First-principles data

r2SCAN+U predicts that ZrVO4 (space group C2/m) (at 600 K) has a median phonon mean free path for heat conduction of 12 nm, a median v_g (heat carriers) of 3.2 km s⁻¹ and a median relaxation time of heat-carrying phonons of 2.9 ps.
DFT (r2SCAN) predicts that Na2CuF4 (space group P21/c) (at 300 K) has a median phonon mean free path for heat conduction of 6.4 nm, a median v_g (heat carriers) of 2.5 km s⁻¹ and a median relaxation time of heat-carrying phonons of 2.3 ps.
DFT (r2SCAN) predicts that Ca2NbO3N (space group Cmc21, #36) (evaluated at temperature T = 300 K) has a median phonon mean free path for heat conduction of 45 nm, a median v_g (heat carriers) of 3.5 km s⁻¹ and a median relaxation time of heat-carrying phonons of 12 ps.
DFT (r2SCAN) gives lautite (CuAsS) (space group Pnma) (at 300 K) a median phonon mean free path for heat conduction of 150 nm, a median v_g (heat carriers) of 2.4 km s⁻¹ and a median relaxation time of heat-carrying phonons of 51 ps.
DFT (r2SCAN) predicts that K2ZrF6 (space group C2/c, #15) (evaluated at temperature T = 300 K) has a median phonon mean free path for heat conduction of 3.6 nm, a median v_g (heat carriers) of 2.4 km s⁻¹ and a median relaxation time of heat-carrying phonons of 1.7 ps.
r2SCAN+rVV10 gives ScInS3 (space group P21/m, #11) (evaluated at temperature T = 300 K) a median phonon mean free path for heat conduction of 17 nm, a median v_g (heat carriers) of 2.0 km s⁻¹ and a median relaxation time of heat-carrying phonons of 7.7 ps.
DFT (r2SCAN) predicts that Sr3(BO3)P (space group P63/mmc) (at 300 K) has a median phonon mean free path for heat conduction of 41 nm, a median v_g (heat carriers) of 2.8 km s⁻¹ and a median relaxation time of heat-carrying phonons of 9.8 ps.
DFT (r2SCAN) predicts that Te2O5 (space group P21) (at 600 K) has a median phonon mean free path for heat conduction of 18 nm, a median v_g (heat carriers) of 2.3 km s⁻¹ and a median relaxation time of heat-carrying phonons of 7.8 ps.